Simulation summary

1. RuAl (space group Pm-3m), free-standing 0.78 nm thick (111) film, 9 atomic layers, both faces Al-terminated: PBEsol on rescaled r2SCAN geometries DOS at E_F 0.542 states/(eV atom)